Calculated properties

Q: What does ωB97M-V//ωB97X-D3(BJ) give for the electron-attachment-induced cleavage of vapor-phase CuO<sub>2</sub> into neutral CuO and the atomic oxygen anion (remark: not checked against measurements; the double hybrid and the other functionals disagree; a ground state's spin is unsure)?
A: The thermochemical onset at 0 K is 1.06 eV.

Q: What does r2SCAN ΔSCF on r2SCAN+rVV10 geometries give for an O atom (bonded to C, and to Al of the surface) of intact adsorbed HCOOH on clean (0001)-oriented α-Al<sub>2</sub>O<sub>3</sub> surface (0.73 nm⁻² coverage) (remark: not checked against measurements; at best metastable, as a reacted form is lower)?
A: The O 1s XPS shift due to initial-state effects, relative to C-bound O in HCOOH vapor is 2.17 eV.